Computed values

Within SCAN, MgPtPdGe (Pmmm) is found to have a calculated E$_{gap}$ of 0.00 eV.
Sc$_2$AlN$_3$ (scandium aluminum nitride) (I4/mmm) (+1% biaxial strain parallel to (001)) was studied in HSE06 hybrid DFT, where its calculated E$_{gap}$ equals 1.32 eV.